Within ωB97M-V//r2SCAN+rVV10, the reaction NH2* → NH2(g) (desorption of a radical) at a surface C atom at a step's edge on otherwise hydrogen-terminated 4H-SiC(0001) surface with steps one bilayer high (neighbouring C capped by H, 2.62 nm² simulation cell) (remark: not checked against measurements) is found to have a desorption energy of 3.38 eV.